DFT results

Task: estimate the r²SCAN result for La substituting for V (12-fold site) in V3B2 [P4/mbm] (1 in 18).
Answer: density of states within about 0.4 eV of the Fermi level 0.371 states/eV per atom

Q: What does TM give for Au replacing Zn (site 2 of 3) in La₂Zn₄Al₃Si [C222] (substitution level 1/12)?
A: The density of states within about 0.4 eV of the Fermi level is 0.297 states/eV per atom.

Q: What does HSE06 give for a neutral Zr vacancy (site 2 of 2) in HfZr₃V₂N₆ [P1̄] (24 atoms per supercell)?
A: The density of states within about 0.4 eV of the Fermi level is 0.089 states/eV per atom, the spin polarisation near the Fermi level is -75.35 %, the net spin moment of the cell is 8 μB and the largest spin moment on one atom is 1.951 μB.

Task: estimate the vdW-DF2 result for Nb replacing Cu in lanthanum cuprate [Cmce] (substitution level 1/4).
Answer: density of states within about 0.4 eV of the Fermi level 0.019 states/eV per atom